{"formula": "SiC", "sg": "F-43m", "case": "N on Si's site at the C core of the Lomer edge dislocation, Burgers vector 1/2⟨110⟩, line along ⟨110⟩, glide plane (001), core structure: 5/7 ring, one defect per 12.3 Å of line", "xc": "r²SCAN", "remark": "the crystal between the cell's cores is strongly sheared", "shortest interatomic distance from N in the bulk crystal (charge state +1) [angstrom]": 1.68, "net charge on the nitrogen atom from Löwdin population analysis, for the bulk defect with total charge +1 [e]": 0.04}